## ordered Hf0.5Ti0.5O2 (Pc), (010) face, 5.3 Å thick
optB88-vdW results
remark: doubtful: it includes the strain energy of another functional's geometry
surface energy: 0.83 J/m²